Crystal, Symmetry, System, Theory, Remark, Formation energy [eV]
Cd2SSe, R-3m, "neutral H interstitial, 28-atom cell, from the pure elements", PBEsol, -, 0.46
defect chalcopyrite zinc indium selenide, -, "V_{Zn}⁰, biaxially strained by -1% in the (001) plane, supercell of 35 atoms, pure-element chemical potentials", PBE, -, 3.28
GeCr2SiTe6, "R3, #146", "Te_{i}⁰, 30-atom supercell, elemental reference states", rVV10, -, 1.93
Sb2STe2, "R3m, #160", "V_{Sb}⁰ (3-fold site), 35-atom supercell, elemental reference states", PBE, doubtful: it includes the strain energy of another functional's geometry, 1.20